## YScRh2 (P4/mmm)
r2SCAN meta-GGA results
energy width ΔE of the hyperbolic window: 0.00 eV
avg. Im ε_inter for λ from 800 to 2500 nm: 36